First-principles data

HSE06 hybrid DFT run on alpha-Al2O3 in R-3c, Cl-Zn pair (Cl_O–Zn_Al), charge +1, spin 1/2, about C1 symmetry, nucleus: Al with 6 O at 1.82 to 2.01 Å, 1.87 Å from the atom with the most spin (remark: the isotropic part lacks core polarization) finished: isotropic hyperfine parameter a for ²⁷Al = -26.7 MHz, axial part b of the aluminum-27 hyperfine interaction (A∥ = A_iso + 2b) = 1.10 MHz